Computed values

With r2SCAN, we obtain for VWNi6 [Pmm2] (remark: the magnetic order is undecided) a net spin moment of 0.00 Bohr magnetons per atom.
Calculations on PtSbTe [P2$_{1}$3] with r2SCAN+rVV10 yield a cell volume per atom of 23.7 Å³ per atom.
Calculations on Sc$_{6}$Se$_{2}$S [P2$_{1}$/c] with r2SCAN yield a plasma energy ħω_p (r2SCAN) of 1.66 eV, a 300 K resistivity of 8-nm-wide square nanowires calculated with the r²SCAN functional of 168.6 μΩ-cm, a phonon-limited resistivity at 77 K from the Ziman formula (r2SCAN) of 23.49 μΩ-cm, a τ$_{Drude}$(300 K) of 11.8 fs, a phonon-limited (1/ρ)(dρ/dT) at T = 300 K from r2SCAN of 0.365 % per K and a r2SCAN electrical resistivity anisotropy ratio (max/min) of 1.24.
Calculations on Zr3P [P42/n] with r2SCAN yield a calculated band gap E$_{g}$ of 0.00 eV.
Calculations on As2O5 [P212121] with HSE06 yield a calculated minimum direct energy gap of 3.94 eV.
With the Boltzmann equation for a metal (on r2SCAN's electron-phonon coupling, with PBEsol's spin-orbit correction), we obtain for HfMg$_{2}$Sc$_{2}$ [I4/mmm] an electron mean free path λ at 300 K (r2SCAN, with any SOC correction) of 7.1 nm, a ρ$_{ph}$(300 K) of 38.36 μΩ-cm, a r2SCAN square-wire resistivity ρ (w = 8 nm, T = 300 K, any SOC correction included) of 43.7 μΩ-cm, a Drude relaxation time at 300 K (r2SCAN, with any spin-orbit correction) of 13.8 fs, a ratio of worst-direction to best-direction resistivity in r2SCAN, after any SOC correction of 3.71 and a lowest principal value of ρ$_{e}$-ph at 300 K from r2SCAN with any correction for spin-orbit interaction of 29.02 μΩ-cm.
With r2SCAN, we obtain for AuNiY$_{2}$ [Amm2] a cell volume per atom of 22.1 Å³ per atom.
With r2SCAN, we obtain for the (321) surface of Sm2TlTe [Fm-3m] a γ$_{surf}$ of 0.51 J/m^2.
With r2SCAN, for the best-conducting or the mean polarisation, we obtain for BaB6 [Pm-3m] a photon energy at which the imaginary part of the interband dielectric function reaches 1 (highest-conductivity polarization or polarization average) of 1.76 eV.
With ensemble Monte Carlo (on r2SCAN's valleys corrected by HSE06), we obtain for GaHg$_{2}$LiS$_{4}$ [I$\bar{4}$2m] a maximum electron drift velocity of 1.69 10⁷ cm/s, an average electron transit velocity for the first 50 nm traveled in a 100 kV/cm field of 1.92 10⁷ cm/s and an electron v$_{d}$ (100 kV/cm) of 1.60 10⁷ cm/s.
Calculations on CdMg$_{2}$Te$_{3}$ [Imm2] with HSE06 yield a calculated band gap E$_{g}$ of 2.69 eV.
With AMSET without the carriers' screening of phonons (r2SCAN's bands fitted to HSE06's, with spin-orbit coupling), we obtain for Sn$_{2}$Zn$_{2}$Sb$_{3}$P [C2] a S (AMSET, p = 10¹⁹ cm⁻³, T = 600 K) of 283 μV K⁻¹, a Fröhlich scattering rate for holes in the pristine material at 600 K of 15.4 per ps, a relative contribution of polar optical phonons to hole scattering in the pure crystal at 600 K of 79 % and a p-type conductivity at p = 10¹⁹ cm⁻³ and 600 K (AMSET) of 287 S/cm.
With r2SCAN+U, we obtain for V$_{8}$BaO$_{16}$ [P$\bar{1}$] (remark: the magnetic order is undecided) a largest site-resolved magnetic moment of 1.40 μB, a magnetization of 0.40 T and an energy by which FM order is favored over the best competing order of 1 meV per magnetic atom.
Calculations on zinc sulfide [P6$_{2}$22] with HSE06+D3 yield a calculated band gap E$_{g}$ of 2.89 eV. In experiments on ZnS (phase not stated), the band gap is 3.68 eV (300 K, direct).
With PBEsol, we obtain for the Hg$_{2}$GeSiAs$_{4}$ (100) surface [I$\bar{4}$] a γ$_{surf}$ of 0.56 J/m^2.
With r2SCAN+DMFT at 600 K with a fixed double counting, paramagnetic, with an assumed rate for phonons, we obtain for AlMnCo$_{2}$ [Fm$\bar{3}$m] (double counting: fixed, bands: r2scan, kelvin: 600) an electrical resistivity at 600 K from dynamical mean-field theory of 178 μΩ-cm and a Seebeck coefficient S at T = 600 K from dynamical mean-field theory of 6.7 μV K⁻¹.